Q: What does hybrid DFT (HSE06) give for Co atom occupying the N lattice site of a freestanding h-BN single layer (remark: the conduction band edge is a weakly bound state; such values missed their lab check)?
A: The transition level below conduction band (+1/0) is 4.28 eV and the transition level below conduction band (0/-1) is 0.81 eV.

Task: estimate the hybrid DFT (HSE06) result for one Cl atom replacing one O atom in a-InGaZnO4 (where the host O had one 1.83 Å bond to Ga and two bonds to Zn of 1.93 and 1.96 Å) (remark: a learned potential made the glass; not checked against measurements; one site in one model; includes a lasting rearrangement of the glass).
Answer: transition level below conduction band (+1/-1) -1.12 eV

Task: estimate the HISS result for interstitial O in amorphous In-Ga-Zn oxide (In:Ga:Zn = 4:1:1) (at a site where it rests at charge 0 as a peroxide ion, with O bonded to Zn at 2.01 Å, In at 2.21 Å, In at 2.65 Å, and O bonded to In at 2.20 Å, In at 2.26 Å) (remark: a learned potential made the glass; not checked against measurements, and a related check on crystals missed; one site in one model; includes a lasting rearrangement of the glass).
Answer: transition level below conduction band (0/-2) 0.70 eV and transition level above valence band (0/-2) 2.51 eV

Task: estimate the DFT (r2SCAN) result for O at an interstitial site in amorphous In-Ga-Zn oxide (In:Ga:Zn = 1:3:6 at. ratio) (at a site where it relaxes in charge state 0 to a peroxide ion, with O–Zn bonds of 1.92, 1.95 and 2.24 Å on one O and 1.98 and 2.10 Å on the other) (remark: a learned potential made the glass; not checked against measurements, and a related check on crystals missed; the RPA puts such levels lower in energy; one site in one model; includes a lasting rearrangement of the glass).
Answer: transition level below conduction band (0/-2) 0.92 eV

Q: What does DD-PBE0 give for O at an interstitial site in a-In2O3 (at a site where it relaxes in charge state 0 to a peroxide ion, with O–In bonds of 2.23, 2.31 and 2.49 Å on one O and 2.16 and 2.43 Å on the other) (remark: a learned potential made the glass; not checked against measurements, and a related check on crystals missed; one site in one model)?
A: The transition level below conduction band (0/-2) is 0.70 eV and the transition level above valence band (0/-2) is 1.85 eV.

Q: What does DFT (r2SCAN) give for vacant O site in amorphous In–Ga–Zn oxide (In:Ga:Zn = 5:1:3) (site mean) (remark: a learned potential made the glass; not checked against measurements; the RPA puts such levels lower in energy; leaves out sites that trap nothing, so probably too deep for the whole film; some of its traps are shallow in r2SCAN, and may ionise in a larger cell)?
A: The transition level below conduction band (+2/0) is -0.57 eV, the transition level below conduction band (+2/0, after any downhill hop at each charge) is -0.79 eV and the transition level below conduction band (+2/0, with both charges kept at one site) is -0.41 eV.

Q: What does DFT (r2SCAN) give for interstitial oxygen in amorphous indium gallium oxide (In:Ga = 3:1) (at a site where it rests at charge 0 as a peroxide ion, with O bonded to Ga at 2.03 Å, Ga at 2.03 Å, In at 2.22 Å, and O bonded to In at 2.25 Å, In at 2.29 Å) (remark: a learned potential made the glass; not checked against measurements, and a related check on crystals missed; the RPA puts such levels lower in energy; one site in one model)?
A: The transition level below conduction band (0/-2) is 0.68 eV.

Task: estimate the HISS result for O at an interstitial site in amorphous In-Ga-Zn oxide (In:Ga:Zn = 2:3:1 at. ratio) (at a site where it rests at charge 0 as a peroxide ion, with O bonded to Ga at 1.93 Å, In at 2.18 Å, In at 2.41 Å, and O bonded to Ga at 2.04 Å, Ga at 2.25 Å) (remark: a learned potential made the glass; not checked against measurements, and a related check on crystals missed; a single hole may be bound too weakly; one site in one model).
Answer: transition level below conduction band (0/-1) 1.24 eV, transition level below conduction band (-1/-2) 1.92 eV, transition level above valence band (0/-1) 2.42 eV and transition level above valence band (-1/-2) 1.73 eV